Calculated properties

crystal & space group & system & experimental value & method & calculated E$_g$ [eV] \\
\hline
rutile O$_2$Rh & - & +1.5% strain applied along the [110] axis & - & LDA & 0.00 \\
Sr3P4 & Fdd2 & - & - & r2SCAN+rVV10 & 1.09 \\
cubic magnesium carbide Mg$_2$C & Fm$\bar{3}$m, cubic & -3.6% strain along [001], no Poisson relaxation & - & PBE0@PBE & 1.88 \\
SiC & P3m1 & - & SiC (3C): band gap 2.3 eV (indirect; same value listed for 0 K and room temperature) & GW (G0W0 from PBE) & 2.59 \\
SnGe5N8 & Pm & -3.6% biaxial strain in the (001) plane, other dimensions held & - & HSEsol & 3.34 \\
trigonal ordered SnS$_{0.5}$Se$_{1.5}$ & P$\bar{3}$m1, trigonal & (0001) plane strained biaxially by -1.5% & - & PBE0@PBE & 1.67 \\
monoclinic yttrium indium nitride YInN$_2$ & P2$_1$/m, monoclinic & (010) plane strained biaxially by -1.5% & - & HSE06@PBE & 1.61 \\
tetragonal barium niobium titanium oxide Ba$_2$NbTiO$_6$ & P4/mmm, tetragonal & (110) plane strained biaxially by -1% & - & PBEsol & 0.00 \\
CoCuSb6 & Pmn21 & +3% uniaxial strain along [010] & - & PBE+D3(BJ) & 0.00 \\
cubic Nb-Tl compound Nb$_3$Tl & Pm$\bar{3}$n, cubic & - & band gap 0 eV (A15, a metal, no gap) & PW91 & 0.00 \\
rhombohedral Co-Pt-Ni compound Co$_3$PtNi$_3$ & R3m, rhombohedral & +1% strain applied along the [0001] axis & - & PBEsol & 0.00 \\
orthorhombic ordered PdGe$_{0.5}$Si$_{0.5}$ & Pmc2$_1$, orthorhombic & +2% strain applied along the [001] axis & - & PBEsol & 0.00 \\